Simulation summary

Formula; System; Method; Remark; Result
unpassivated Au(111) surface; reaction SiH4 → SiH3* + H* (dissociative adsorption), 1.16 nm² cell; r2SCAN+rVV10; -; "Bader charge of the reacting Si atom at the transition state 2.38 e; Bader charge of the reacting H atom at the transition state -0.07 e"
hydroxylated (101) surface of α-cristobalite SiO2, 4.9 OH nm⁻², all single silanols; "reaction O-SiH2(NHtBu)* + O3 → O-SiH(NHtBu)(OOOH)* (oxidant's insertion; following O-H* + SiH2(NHtBu)2 → O-SiH2(NHtBu)* + tBuNH2; the grafted Si is bonded to one O of the surface), 1.63 nm² cell"; r2SCAN+rVV10; -; "Bader charge of the reacting Si atom at the transition state 2.98 e; Bader charge of the reacting H atom at the transition state -0.42 e"
unpassivated Pt(111) surface; "reaction F* + SiF3* → SiF4 (ligand's removal by a reducing agent's fragment; following SiF4 → SiF3* + F*; the grafted Si is bonded to one Pt of the surface), 1.07 nm² cell"; r2SCAN+rVV10; its electronic state is in doubt; "Bader charge of the reacting Si atom at the transition state 3.17 e; Bader charge of the reacting F atom at the transition state -0.65 e"
otherwise H-covered (000-1) surface of 4H-SiC; reaction SiF4(g) → SiF3* + F* (dissociative adsorption) at two neighbouring top atoms (bare C and bare C), 0.98 nm² cell; r2SCAN+rVV10; its electronic state is in doubt; "Bader charge of the reacting Si atom at the transition state 3.32 e; Bader charge of the reacting F atom at the transition state -0.88 e"